DFT results

r2SCAN+rVV10 predicts that K2RbF7 in No. 12 has a lowest optical vibration of 30 cm⁻¹, a highest vibration at Γ, with the longitudinal shift of 604 cm⁻¹ and a total width of the hyperbolic ranges of 357 cm⁻¹.

r2SCAN+rVV10 gives PbI2 in Pnnm a lowest optical vibration of 21 cm⁻¹ and a top vibration frequency of 126 cm⁻¹.